When a Mo atom (bonded to 2 O and 2 Cl, and to O of the surface) of intact adsorbed MoO2Cl2 on amine-functionalized monoclinic HfO2(001) bearing 3.8 bridging NH2 and 3.8 bridging OH groups per square nanometer (coverage 0.95 per nm²) is calculated with r²SCAN+rVV10 (remark: the surface is metastable, as it has a lower form), the minimum bond distance r_min(Mo–O) is 1.68 Å, the longest Mo-O bond distance is 1.71 Å, the minimum bond distance r_min(Mo–Cl) is 2.29 Å, the longest Mo-Cl bond distance is 2.63 Å, the adsorbate–surface Mo–O bond length is 1.98 Å and the height above the topmost non-hydrogen atom of the adsorbate-free surface is 1.5 Å.